Calculated properties

## clean (110) surface of molybdenum, MoOF4 adsorbed on a full inhibitor layer of acetylacetone (enol) (bound by Hacac → C5H7O2* + ½ H2; 3.3 per nm²), surface cell area 1.54 nm², p = 10 Pa
transition-state theory on r2SCAN+rVV10 results
remark: not checked against measurements; each molecule is taken to wait as the bound ion; the adsorbed precursor is ionized, so this holds only at about one per cell; with estimated vibrations
log10 of the equilibrium fractional coverage of the molecular (non-dissociated) precursor state at 400 °C, ignoring its reactions: -2.6